Simulation summary

ScAl (Pm-3m), free-standing 2.39 nm thick (110) film, 10 atomic layers, 300 K, current along [001] by r2SCAN (remark: not checked against measurements) -> ballistic conductance normalised to width 11.7 G₀/nm, specific ballistic conductance G_b/A 0.380 ×10¹⁵ S/m², ballistic conductance per area normalized to the bulk value 1.00, fraction of bulk conductivity at the same constant scattering time 0.903
silver (Ag) (Fm-3m), unsupported (111) film with a thickness of 0.71 nm, made, 3-atomic-layer slab, ordered F adsorption on the top side at a coverage of 6.9 × 10¹⁴ atoms/cm², conduction along [10-1] at 300 K by r2SCAN (remark: not checked against measurements) -> conductance per unit width in the ballistic limit (Fermi energy shifted by -0.2 eV) 5.40 G₀/nm, conductance per unit width in the ballistic limit (Fermi energy shifted by -0.1 eV) 5.50 G₀/nm, conductance per unit width in the ballistic limit (Fermi energy shifted by +0.1 eV) 5.46 G₀/nm, conductance per unit width in the ballistic limit (Fermi energy shifted by +0.2 eV) 5.56 G₀/nm
Ta2Si (I4/mcm), free-standing 0.29 nm thick (110) film, 3 atomic layers, both faces Ta-terminated and cut 0.75 Å above the next Si layer, 300 K, current along [1-1-1] by RPBE on rescaled r²SCAN geometries (remark: not checked against measurements; the relaxation wasn't fully converged; functionals differ widely on its moments; another spin state competes) -> conductance per unit width in the ballistic limit (Fermi energy shifted by -0.2 eV) 4.69 G₀/nm, conductance per unit width in the ballistic limit (Fermi energy shifted by -0.1 eV) 4.71 G₀/nm, conductance per unit width in the ballistic limit (Fermi energy shifted by +0.1 eV) 3.17 G₀/nm, conductance per unit width in the ballistic limit (Fermi energy shifted by +0.2 eV) 2.41 G₀/nm
AlMo3 (Pm-3n), unsupported (110) film with a thickness of 0.61 nm, made, atomic layers: 7, termination: Mo on Al (both faces), unrelaxed first interlayer spacing: 0.87 Å, temperature: 300 K, current direction: [001] by PBEsol + non-self-consistent spin-orbit coupling on rescaled r²SCAN geometries (remark: not checked against measurements; functionals differ widely on its moments) -> ballistic conductance normalised to width 8.04 G₀/nm, specific ballistic conductance G_b/A 1.02 ×10¹⁵ S/m², ballistic conductance per area normalized to the bulk value 1.85, fraction of bulk conductivity at the same constant scattering time 1.25
Al3Cu2 (P-3m1), unsupported (11-20) film with a thickness of 1.23 nm, made, at 300 K, for charge transport in the [1-100] direction in a slab of 6 atomic planes by r2SCAN (remark: not checked against measurements) -> conductance per unit width in the ballistic limit (Fermi energy shifted by -0.2 eV) 9.01 G₀/nm, conductance per unit width in the ballistic limit (Fermi energy shifted by -0.1 eV) 7.92 G₀/nm, conductance per unit width in the ballistic limit (Fermi energy shifted by +0.1 eV) 8.07 G₀/nm, conductance per unit width in the ballistic limit (Fermi energy shifted by +0.2 eV) 9.09 G₀/nm
Nb3Al (Pm-3n), free-standing 0.64 nm thick (110) film, 7 atomic layers, both faces Nb-terminated and cut 0.92 Å above the next Al layer, 300 K, current along [1-10] by PBEsol + non-self-consistent spin-orbit coupling on rescaled r²SCAN geometries (remark: not checked against measurements) -> ballistic conductance normalised to width 3.88 G₀/nm, specific ballistic conductance G_b/A 0.471 ×10¹⁵ S/m², ballistic conductance per area normalized to the bulk value 0.504, fraction of bulk conductivity at the same constant scattering time 0.539
Al3Ti (I4/mmm), free-standing 1.13 nm thick (101) film, D022 structure, 13 atomic layers, both faces Al-terminated and cut 0.87 Å above the next Al layer, 300 K, current along [1-1-1] by RPBE on rescaled r²SCAN geometries (remark: not checked against measurements) -> conductance per unit width in the ballistic limit (Fermi energy shifted by -0.2 eV) 7.20 G₀/nm, conductance per unit width in the ballistic limit (Fermi energy shifted by -0.1 eV) 6.63 G₀/nm, conductance per unit width in the ballistic limit (Fermi energy shifted by +0.1 eV) 4.35 G₀/nm, conductance per unit width in the ballistic limit (Fermi energy shifted by +0.2 eV) 3.96 G₀/nm
molybdenum phosphide (MoP) (P-6m2), unsupported (11-20) film with a thickness of 1.13 nm, made, 7-atomic-layer slab, ordered F adsorption on the top side at a coverage of 5.6 × 10¹⁴ atoms/cm², conduction along [1-100] at 300 K by PBEsol on rescaled r²SCAN geometries (remark: not checked against measurements; functionals differ widely on its moments) -> ballistic conductance normalised to width 3.10 G₀/nm, specific ballistic conductance G_b/A 0.214 ×10¹⁵ S/m², ballistic conductance per area normalized to the bulk value 0.344, fraction of bulk conductivity at the same constant scattering time 0.0884
nickel monosilicide (NiSi) (Pnma), unsupported (001) film with a thickness of 1.11 nm, made, atomic layers: 16, termination: Si on Ni (both surfaces), as-cut outer layer spacing: 0.59 Å, adsorbate: O (ordered, top surface), coverage: 5.9 atoms/nm², temperature: 300 K, current direction: [100] by r2SCAN (remark: not checked against measurements) -> conductance per unit width in the ballistic limit (Fermi energy shifted by -0.2 eV) 6.42 G₀/nm, conductance per unit width in the ballistic limit (Fermi energy shifted by -0.1 eV) 7.07 G₀/nm, conductance per unit width in the ballistic limit (Fermi energy shifted by +0.1 eV) 6.75 G₀/nm, conductance per unit width in the ballistic limit (Fermi energy shifted by +0.2 eV) 7.32 G₀/nm
niobium arsenide (NbAs) (I41md), unsupported (112) film with a thickness of 1.81 nm, made, asymmetric slab of 16 atomic layers, Nb-terminated top surface, T = 300 K, transport along [1-10] by PBEsol on rescaled r²SCAN geometries (remark: not checked against measurements; functionals differ widely on its moments) -> conductance per unit width in the ballistic limit (Fermi energy shifted by -0.2 eV) 2.88 G₀/nm, conductance per unit width in the ballistic limit (Fermi energy shifted by -0.1 eV) 3.80 G₀/nm, conductance per unit width in the ballistic limit (Fermi energy shifted by +0.1 eV) 3.11 G₀/nm, conductance per unit width in the ballistic limit (Fermi energy shifted by +0.2 eV) 3.64 G₀/nm
cobalt (Co) (P63/mmc), unsupported (10-10) film with a thickness of 1.7 nm, made, 16 atomic layers, both surfaces Co-terminated and cleaved 0.71 Å above the next layer, T = 300 K, transport along [0001] by r²SCAN on rescaled PBEsol geometries (remark: not checked against measurements) -> ballistic conductance normalised to width 22.8 G₀/nm, specific ballistic conductance G_b/A 1.03 ×10¹⁵ S/m², ballistic conductance per area normalized to the bulk value 0.755, fraction of bulk conductivity at the same constant scattering time 0.732, majority-spin fraction of the ballistic conductance 43 %
Pd2Al3 (P-3m1), free-standing 0.8 nm thick (10-10) film, 7 atomic layers, both faces Al-terminated, 300 K, current along [0001] by RPBE on rescaled r²SCAN geometries (remark: not checked against measurements) -> conductance per unit width in the ballistic limit (Fermi energy shifted by -0.2 eV) 3.69 G₀/nm, conductance per unit width in the ballistic limit (Fermi energy shifted by -0.1 eV) 3.53 G₀/nm, conductance per unit width in the ballistic limit (Fermi energy shifted by +0.1 eV) 3.22 G₀/nm, conductance per unit width in the ballistic limit (Fermi energy shifted by +0.2 eV) 3.19 G₀/nm
diplatinum silicide (Pt2Si) (I4/mmm), unsupported (112) film with a thickness of 1.22 nm, made, at 300 K, for charge transport in the [1-10] direction in a slab of 6 atomic planes by PBEsol + non-self-consistent spin-orbit coupling on rescaled r²SCAN geometries (remark: not checked against measurements) -> ballistic conductance normalised to width 5.82 G₀/nm, specific ballistic conductance G_b/A 0.370 ×10¹⁵ S/m², ballistic conductance per area normalized to the bulk value 0.719, fraction of bulk conductivity at the same constant scattering time 0.360
hafnium disilicide (HfSi2) (Cmcm), unsupported (010) film with a thickness of 3.16 nm, made, atomic layers: 21, termination: Si on Hf (both faces), unrelaxed first interlayer spacing: 2.10 Å, temperature: 300 K, current direction: [100] by r2SCAN (remark: not checked against measurements) -> conductance per unit width in the ballistic limit (Fermi energy shifted by -0.2 eV) 15.6 G₀/nm, conductance per unit width in the ballistic limit (Fermi energy shifted by -0.1 eV) 15.2 G₀/nm, conductance per unit width in the ballistic limit (Fermi energy shifted by +0.1 eV) 14.6 G₀/nm, conductance per unit width in the ballistic limit (Fermi energy shifted by +0.2 eV) 16.7 G₀/nm
PdSi (Pnma), free-standing 0.56 nm thick (100) film, 8 atomic layers, both faces Si-terminated and cut 0.97 Å above the next Pd layer, 300 K, current along [010] by r2SCAN (remark: not checked against measurements) -> ballistic conductance normalised to width 3.24 G₀/nm, specific ballistic conductance G_b/A 0.449 ×10¹⁵ S/m², ballistic conductance per area normalized to the bulk value 0.914, fraction of bulk conductivity at the same constant scattering time 0.490
zirconium trialuminide (Al3Zr) (I4/mmm), unsupported (110) film with a thickness of 0.71 nm, made, D0₂₃, 5 layers, double-sided Al termination, 300 K, conduction along [1-10] by PBEsol + non-self-consistent spin-orbit coupling on rescaled r²SCAN geometries (remark: not checked against measurements) -> conductance per unit width in the ballistic limit (Fermi energy shifted by -0.2 eV) 5.06 G₀/nm, conductance per unit width in the ballistic limit (Fermi energy shifted by -0.1 eV) 4.88 G₀/nm, conductance per unit width in the ballistic limit (Fermi energy shifted by +0.1 eV) 3.13 G₀/nm, conductance per unit width in the ballistic limit (Fermi energy shifted by +0.2 eV) 2.37 G₀/nm